Computed values

r2SCAN with semicore states gives an O atom (bonded to 1 In and 3 Zn at 1.96 to 2.14 Å) in reduced-density amorphous InGaZnO4 (ρ = 5.24 g cm⁻³) (quenched, defect-free, sample ID 4) (remark: such values missed their lab check; a learned potential made the glass) a ¹⁷O NMR quadrupolar coupling parameter C_Q of 2.25 MHz.